{"formula": "strontium tungsten oxide (Sr₃W₂O₉)", "sg": "R-3c", "xc": "r2SCAN+rVV10", "energy of formation [eV/atom]": -2.9}
{"formula": "ZrFe4Si2", "sg": "P42/mnm", "case": "no spin", "xc": "r2SCAN", "energy of formation [eV/atom]": -0.2}
{"formula": "titanium sesquioxide", "sg": "I2₁3", "xc": "r2SCAN+U+rVV10", "energy of formation [eV/atom]": -3.2, "experiment": "Ti2O3 (β, R-3c): formation enthalpy -1520.9 kJ/mol, or -3.1526 eV/atom (298 K)"}
{"formula": "RaBa₂AsAt₃", "sg": "Pmmm", "xc": "r2SCAN", "energy of formation [eV/atom]": -1.7}
{"formula": "zirconium nickel boride (ZrNi₄B₂)", "sg": "P4₂/mnm", "xc": "r2SCAN", "energy of formation [eV/atom]": -0.5}
{"formula": "thortveitite-type manganous pyrophosphate", "xc": "PBE", "energy of formation [eV/atom]": -1.9}
{"formula": "MnWN2", "sg": "P63/mmc", "xc": "r2SCAN", "energy of formation [eV/atom]": -0.6}
{"formula": "diindium tritelluride", "sg": "C2/m", "xc": "r2SCAN+rVV10", "energy of formation [eV/atom]": -0.4, "experiment": "In2Te3 (F-43m): formation enthalpy -191.7 kJ/mol"}